First-principles data

When Cs₂ZnSnTe₃Se [Cm] is calculated with HSE06, the average bond length from Te to its 2 closest atoms is 2.751 angstrom and the average bond length from Se to its 2 closest atoms is 2.553 angstrom.
We ran r²SCAN+D3(BJ) on Te₅S [P1] and found that its average bond length from Te to its 2 closest atoms is 2.755 angstrom.
We ran HSE06 on GaAlTe₃ [Cc] and found that its average bond length from Te to its 2 closest atoms is 2.631 angstrom.